Simulation summary

Task: estimate the DFT (r2SCAN) result for Ga₂InSc₂Y₂N₇ (Imm2).
Answer: lattice constant a 3.208 Å, lattice constant b 4.692 Å, lattice constant c 22.32 Å, density 6.127 g/cm³, mean distance to the nearest neighbour 2.206 Å and shortest distance from In to its first shell of neighbours 2.251 Å

As measured, InN (P63mc) has a bulk modulus of 125 GPa (wurtzite, X-ray diffraction).
Task: estimate the PBE+D3(BJ) result for wurtzite InN (P63mc).
Answer: bulk modulus 128 GPa